Simulation summary

1. TiO2 (P3121, No. 152): PBE highest zone-centre vibration of the computed cell 953.6 cm⁻¹
2. ordered Mg0.75Zn0.25Se0.75Te0.25 (P1, No. 1): LDA formation energy -0.99 eV/atom
3. Ni4Al3In (Im-3m): r2SCAN density of states within about 0.4 eV of the Fermi level 0.450 states/eV per atom
4. β-NaS, neutral interstitial sulfur, 32-atom simulation cell, +1% equibiaxial strain parallel to (0001): PBEsol largest shift of a host atom 1.325 Å